Calculated properties

transition-state theory on r2SCAN+rVV10 predicts that the reaction Ru(EtCp)2 → C14H17Ru* + H* (by C-H scission, on the surface's metal atoms; Ru(EtCp)2 = bis(ethylcyclopentadienyl)ruthenium) at a full inhibitor layer of butanethiol (bound by BuSH → C4H9S* + ½ H2; 5.7 per nm²) on Ru(0001) with O adatoms occupying 25% of the hcp hollow sites in a (2×2) array (1.76 nm² surface unit cell, gas-phase pressure of 10 Pa) (remark: not checked against measurements; from a constrained structure, not a true saddle; the final products' energy is unknown; with estimated vibrations) has a base-10 logarithm of the per-site net rate in s⁻¹ at 150 °C, assuming no competing reactions of -60.8, a base-10 logarithm of the per-site net rate in s⁻¹ at 250 °C, assuming no competing reactions of -49.2 and a base-10 logarithm of the per-site net rate in s⁻¹ at 350 °C, assuming no competing reactions of -41.4.
r2SCAN+rVV10 predicts that the reaction MoCl5 → MoCl4* + Cl* at a full inhibitor layer of trimethoxy(propyl)silane (bound by Si(nPr)(OMe)3 + H* → SiC5H13O2* + CH4O; 2.5 per nm²) on non-crystalline HfO2 with 6.7 surface OH groups per square nanometer (simulation cell cross-section 1.19 nm²) (remark: not checked against measurements; from a constrained structure, not a true saddle; one patch of a glass that a learned potential made) has an ETS − E(separated reactants) of 0.66 eV, an activation energy Ea referenced to the adsorbed state of 1.31 eV and a change in transition-state energy on inhibition, inhibited minus uninhibited, most favourable site on each surface of 3.24 eV.
transition-state theory on rev-vdW-DF2//r2SCAN+rVV10 predicts that H2 adsorbed on methylated amorphous SiO2 (a model of SiOCH), with 2.8 Si-CH3 and 1.4 OH per nm², carrying the product of O-H* + CoCp2 → O-Co(C5H5)* + CpH (simulation cell cross-section 1.45 nm²) (remark: not checked against measurements; one patch of a glass that a learned potential made; the precursor's own reaction is doubtful; the slab may have a lower form) has a lg(k_des/s⁻¹), molecular desorption, T = 150 °C of 8.4, a lg(k_des/s⁻¹), molecular desorption, T = 250 °C of 9.8, a lg(k_des/s⁻¹), molecular desorption, T = 350 °C of 10.8 and a lg(k_des/s⁻¹), molecular desorption, T = 450 °C of 11.5.
ωB97M-V//r2SCAN+rVV10 gives the reaction C6H12BO3* + H* → C6H13BO3 at a full inhibitor layer of pinacolborane (bound by HBpin + H* → BC6H12O2* + H2; 2.7 per nm²) on non-crystalline Al2O3 with 7.2 surface OH groups per square nanometer (simulation cell cross-section 1.11 nm²) (remark: r2SCAN+rVV10 missed its lab check on layers' densities and losses; one patch of a glass that a learned potential made; the slab has a lower form) an activation energy of 0.76 eV, a reaction energy ΔE, products in the adsorbed state of 0.53 eV, an energy change of reaction, with the gaseous product released from the surface of 1.61 eV and a ΔE_des (gaseous product) of 1.08 eV.
transition-state theory on optB88-vdW//r2SCAN+rVV10 gives bis(tert-butylimido)bis(dimethylamido)molybdenum adsorbed on a full inhibitor layer of butanethiol (bound by BuSH → C4H9S* + ½ H2; 6.1 per nm²) on clean tungsten (110) surface (simulation cell cross-section 1.48 nm²) (remark: not checked against measurements; with estimated vibrations) a lg(k_des/s⁻¹), molecular desorption, T = 150 °C of 11.3 and a lg(k_des/s⁻¹), molecular desorption, T = 250 °C of 12.9.
r2SCAN+rVV10 gives the reaction MoCl5 → MoCl4* + Cl* at a full inhibitor layer of CF3C2H4SH (bound by CF3C2H4SH → C3H4SF3* + ½ H2; 5.6 per nm²), less one molecule per cell, on clean TiN (100) facet (simulation cell cross-section 1.78 nm²) (remark: not checked against measurements; its electronic state is in doubt) an activation energy Ea referenced to the adsorbed state of 0.98 eV.
rev-vdW-DF2//r2SCAN+rVV10 gives the reaction HfCp(NMe2)3 → Hf(NMe2)3* + C5H5* (HfCp(NMe2)3 = (cyclopentadienyl)tris(dimethylamido)hafnium) on bare NiAl(110) (0.92 nm² cell) (remark: not checked against measurements) an annealed-surface reaction energy, separated reactants to adsorbed products of -1.02 eV.
transition-state theory on HSE06-D3(BJ)//r2SCAN+rVV10 predicts that MoCl5 adsorbed on a full inhibitor layer of aniline (bound by aniline + OH* → C6H6N* + H2O; 3.3 per nm²) on (0001)-oriented hexagonal La2O3 with a hydroxyl-terminated surface carrying 10.0 OH sites per nm² (1.20 nm² surface unit cell, gas-phase pressure of 10 Pa) (remark: not checked against measurements; the adsorbed precursor is ionized, so this holds only at about one per cell; the slab has a lower form; the surface has many forms, and lower ones may exist; with estimated vibrations) has a log10 of the fractional coverage of physisorbed or chemisorbed intact molecules in equilibrium with the gas at 400 °C, not counting reactions of -4.1.
transition-state theory on HSE06-D3(BJ)//r2SCAN+rVV10 predicts that bis(cyclopentadienyl)ruthenium adsorbed on β-Si3N4(0001) with 6.0 Si-H/nm² and 6.0 NH/nm² (1.50 nm² surface unit cell, gas-phase pressure of 10 Pa) (remark: not checked against measurements) has a log10 of the fractional coverage of physisorbed or chemisorbed intact molecules in equilibrium with the gas at 250 °C, not counting reactions of -6.2.
RPBE//r2SCAN+rVV10 predicts that the reaction Ru(dmpd)2 → Ru(dmpd)* + dmpd* (Ru(dmpd)2 = bis(2,4-dimethylpentadienyl)ruthenium) on clean copper (111) surface (simulation cell cross-section 1.48 nm²) (remark: not checked against measurements) has an energy change of reaction from isolated reactants to adsorbed products of 1.69 eV.
transition-state theory on rev-vdW-DF2//r2SCAN+rVV10 (no better than guessing on published processes) gives the initial uptake of bis(cyclopentadienyl)ruthenium with no inhibitor on bare Ru(0001) versus hydroxylated rutile SnO2(110), with 4.7 terminal OH and 4.7 bridging OH per nm² (P_prec = 10 Pa) (remark: this method missed its lab check on sticking probabilities; first steps on ideal surfaces, not a film's selectivity; this approach missed its lab check on selectivity; uptake on Ru(0001) may be too high) a log10 uptake rate on Ru(0001) minus log10 uptake rate on SnO2 at 150 °C of 21.3, a log10 uptake rate on Ru(0001) minus log10 uptake rate on SnO2 at 250 °C of 17.1 and a log10 uptake rate on Ru(0001) minus log10 uptake rate on SnO2 at 350 °C of 14.3.
transition-state theory on r2SCAN+rVV10 predicts that the reaction MoO2Cl2 → MoOCl2* + O* at a full inhibitor layer of CF3C2H4SH (bound by CF3C2H4SH → C3H4SF3* + ½ H2; 5.9 per nm²), less one molecule per cell, on clean molybdenum (110) surface (1.54 nm² surface unit cell, gas-phase pressure of 10 Pa) (remark: not checked against measurements; from a constrained structure, not a true saddle; other bonds change too; the inhibitors move aside, over an unknown barrier; the reference layer relaxed to a lower form; the top may be a constrained point on the way into the layer; with estimated vibrations) has a base-10 logarithm of the per-site net rate in s⁻¹ at 250 °C, assuming no competing reactions of -5.4, a base-10 logarithm of the per-site net rate in s⁻¹ at 400 °C, assuming no competing reactions of -4.3 and a base-10 logarithm of the per-site net rate in s⁻¹ at 550 °C, assuming no competing reactions of -3.6.